First-principles data

Task: estimate the LDA result for Ga2AlAs2Sb(100) in #31 (slab thickness = 6.2 Å).
Answer: electron affinity 4.97 eV

Q: What does HSE06@PBE give for a (11-20) film of InGaAlAs3 (about 8 Å thick (on the ordered crystal's own axes), with P for the outermost As)?
A: The electron affinity is 3.81 eV.